Calculated properties

crystal & space group & case & method & result & observed \\
\hline
CdHg$_2$Te$_3$ & Cmc2$_1$ & - & HSE06 & computed lowest direct band-gap energy E$_{dir}$ 0.484 eV & - \\
B$_2$PAs & P$\bar{4}$m2 & -1.5% (100) biaxial strain & optB86b-vdW & computed lowest direct band-gap energy E$_{dir}$ 1.072 eV & - \\
Lu2BiSbO6 & R3 & -1% biaxial strain in the (0001) plane & rev-vdW-DF2 & computed lowest direct band-gap energy E$_{dir}$ 3.016 eV & - \\
Ba$_2$SrSO$_6$ & Fm$\bar{3}$m & - & r²SCANh & computed lowest direct band-gap energy E$_{dir}$ 5.281 eV & - \\
In2Al2P3Sb & Cm & on the lattice of In2Al2As3Sb & HSE06 & computed lowest direct band-gap energy E$_{dir}$ 1.107 eV & - \\
t-zirconia & - & - & r²SCAN & computed lowest direct band-gap energy E$_{dir}$ 4.710 eV & ZrO2 (tetragonal, P42/nmc): smallest direct gap 5.87 eV (film, nanostructure, 5 nm layers in Al2O3 nanolaminate, Al2O3 absorption subtracted, optical transmission and reflection) \\
ordered chalcopyrite zinc tin phosphide & - & +0.8% axial strain in the [001] direction & MVS & computed lowest direct band-gap energy E$_{dir}$ 1.956 eV & ZnSnP2 (chalcopyrite, I-42d): band gap 1.45 eV (300 K, direct, undoped) \\
Hf$_2$ZrS$_2$Se$_4$ & C2/m & - & HSE06+D3(BJ) & computed lowest direct band-gap energy E$_{dir}$ 1.192 eV; directional harmonic mean hole mass ⟨1/m$_h$*⟩⁻¹ 0.424 m_e; G$_{VRH}$ 32.02 GPa; E$_{VRH}$ 77.11 GPa; Poisson's ratio from the Hill-averaged bulk and shear moduli 0.204 & - \\